NbVCrCo in I4/mmm by PBEsol → V2CrCo–Nb2CrCo mixing energy (P4/mmm endmembers as reference) 41.31 meV/atom, Poisson's ratio νH in the Hill approximation 0.365, polycrystalline P-wave velocity 6.053 km/s, transverse elastic wave velocity in the polycrystal 2.787 km/s, elastic Debye temperature θD 398.2 K